When Zn on Al's site next to Zn on Al's site in alpha-Al2O3 (space group R-3c) (charge -1, spin 1/2, about C1 symmetry, nucleus: O with 3 Al at 1.82 to 1.95 Å and 1 Zn at 2.15 Å, 2.78 Å from the atom with the most spin) is calculated with PBEsol on HSE06 geometries (remark: HSE06, which gave the structure, may spread the hole too far; the sign means little, as η is near 1), the quadrupole coupling eQVzz/h of ¹⁷O is 1.66 MHz. We ran r2SCAN on HSE06 geometries on B on Mg's site next to Sc on Mg's site in MgO (space group Fm-3m) (charge +1, spin 1/2, about Cs symmetry, nucleus: O with 1 B at 1.54 Å and 5 Mg at 2.10 to 2.38 Å, 1.54 Å from the atom with the most spin) and found that its quadrupole coupling eQVzz/h of ¹⁷O is -4.23 MHz and its net spin on the atom (in its Voronoi cell) is 0.046 electrons. When Li(Ga)–Li(Ga) in monoclinic Ga2O3 (charge -1, spin 1/2, on the Ga site with 4 O at a mean 1.84 Å and the Ga site with 4 O at a mean 1.84 Å, about C2 symmetry, nucleus: O with 2 Ga at 1.84 to 1.94 Å and 1 Li at 1.91 Å, with the most spin, mean of 2 alike) is calculated with r2SCAN on HSE06 geometries, the quadrupole coupling eQVzz/h of ¹⁷O is 5.96 MHz and the net spin on the atom (in its Voronoi cell) is 0.478 electrons. We ran r2SCAN on HSE06 geometries on S(O)–Si(Hf) in monoclinic HfO2 (space group #14) (charge +1, spin 1/2, on the O site with 4 Hf at a mean 2.20 Å, about C1 symmetry, nucleus: O with 1 Si at 1.76 Å and 2 Hf at 2.12 to 2.19 Å, 2.62 Å from the atom with the most spin) (remark: this charge is never the stable one) and found that its quadrupole coupling eQVzz/h of ¹⁷O is -3.54 MHz and its net spin on the atom (in its Voronoi cell) is 0.018 electrons. We ran PBEsol on HSE06 geometries on the point defect Li(Zr) in monoclinic ZrO2 (charge -2, spin 1/2, about C1 symmetry, nucleus: O with 3 Zr at 2.05 to 2.20 Å, 2.72 Å from the atom with the most spin) (remark: this charge is never the stable one; the sign means little, as η is near 1) and found that its quadrupole coupling eQVzz/h of ¹⁷O is -1.38 MHz. We ran r2SCAN on HSE06 geometries on Al(Y)–H(i) in cubic Y2O3 (space group #206) (charge +2, spin 1/2, on the Y site with 6 O at a mean 2.28 Å, about C1 symmetry, nucleus: O with 1 Al at 1.82 Å and 3 Y at 2.38 to 2.60 Å, 2.93 Å from the atom with the most spin) and found that its quadrupole coupling eQVzz/h of ¹⁷O is -2.35 MHz and its net spin on the atom (in its Voronoi cell) is 0.050 electrons. We ran r2SCAN on HSE06 geometries on the point defect Te(O) in alpha-quartz SiO2 (charge +1, spin 1/2, about C1 symmetry, nucleus: O with 2 Si at 1.61 to 1.62 Å, 2.97 Å from the atom with the most spin) and found that its quadrupole coupling eQVzz/h of ¹⁷O is -5.32 MHz and its net spin on the atom (in its Voronoi cell) is 0.016 electrons. When the point defect Co(Ti) in rutile TiO2 (space group #136) (charge 0, spin 1/2, about C1 symmetry, nucleus: O with 3 Ti at 1.92 to 2.01 Å, 4.05 Å from the atom with the most spin) is calculated with PBEsol on HSE06 geometries (remark: a lower, rearranged state exists; the sign means little, as η is near 1), the quadrupole coupling eQVzz/h of ¹⁷O is 1.01 MHz. When Al(Hf)–H(i) in ZrHfO4 (space group #7) (polar orthorhombic phase, Hf and Zr in alternate (001) planes, charge -1, spin 1/2, about C1 symmetry, nucleus: O with 2 Hf at 2.13 to 2.26 Å and 2 Zr at 2.15 to 2.21 Å, 2.21 Å from the atom with the most spin) is calculated with PBEsol on HSE06 geometries (remark: this charge is never the stable one; the sign means little, as η is near 1), the quadrupole coupling eQVzz/h of ¹⁷O is 0.98 MHz. When Cu(Zn)–Mg(Zn) in ZnO (charge 0, spin 1/2, about C1 symmetry, nucleus: O with 4 Zn at 1.97 to 1.98 Å, 4.94 Å from the atom with the most spin) is calculated with r2SCAN on HSE06 geometries, the quadrupole coupling eQVzz/h of ¹⁷O is -0.32 MHz and the net spin on the atom (in its Voronoi cell) is 0.006 electrons. We ran PBEsol on HSE06 geometries on Al(Si)–Va(O) in hafnon (HfSiO4) (charge 0, spin 1/2, about Cs symmetry, nucleus: O with 1 Al at 1.72 Å and 2 Hf at 2.11 to 2.13 Å, 1.72 Å from the atom with the most spin) (remark: the sign means little, as η is near 1) and found that its quadrupole coupling eQVzz/h of ¹⁷O is -2.31 MHz. We ran r2SCAN on HSE06 geometries on the point defect Hg(Sn) in rutile SnO2 (space group #136) (charge 0, spin 1, about D2h symmetry, nucleus: O with 3 Sn at 2.06 to 2.07 Å, 4.68 Å from the atom with the most spin, mean of 2 alike) and found that its quadrupole coupling eQVzz/h of ¹⁷O is 6.50 MHz and its net spin on the atom (in its Voronoi cell) is 0.029 electrons. We ran r2SCAN on HSE06 geometries on Va(O)–H(i) in zircon-type ZrSiO4 (charge -2, spin 1/2, about C1 symmetry, nucleus: O with 1 Si at 1.62 Å and 2 Zr at 2.19 to 2.21 Å, 3.71 Å from the atom with the most spin) and found that its quadrupole coupling eQVzz/h of ¹⁷O is -2.62 MHz and its net spin on the atom (in its Voronoi cell) is 0.037 electrons. When Al on Ge's site next to Si on Ge's site in alpha-quartz GeO2 (space group P3121) (charge +1, spin 1, about C1 symmetry, nucleus: O with 1 Al at 1.84 Å and 1 Ge at 1.86 Å, with the most spin) is calculated with r2SCAN on HSE06 geometries, the quadrupole coupling eQVzz/h of ¹⁷O is -10.9 MHz and the net spin on the atom (in its Voronoi cell) is 0.739 electrons. When the point defect Cr(In) in bixbyite In2O3 (space group #206) (charge +2, spin 1/2, on the In site with 6 O at a mean 2.19 Å, about C2 symmetry, nucleus: O with 1 Cr at 1.82 Å and 3 In at 2.32 to 2.36 Å, 1.82 Å from the atom with the most spin, mean of 2 alike) is calculated with HSE06 hybrid DFT (remark: the sign means little, as η is near 1), the quadrupole coupling eQVzz/h of ¹⁷O is 3.67 MHz and the field-gradient asymmetry η is 0.90. When Al on Ti's site next to interstitial H in tetragonal SrTiO3 (space group I4/mcm) (charge +1, spin 1/2, about C1 symmetry, nucleus: O with 2 Ti at 1.93 to 2.00 Å and 2 Sr at 2.65 to 2.66 Å, 2.8 Å from the atom with the most spin) is calculated with r2SCAN on HSE06 geometries (remark: some of the distortion may be the host's own), the quadrupole coupling eQVzz/h of ¹⁷O is -1.16 MHz and the net spin on the atom (in its Voronoi cell) is 0.046 electrons.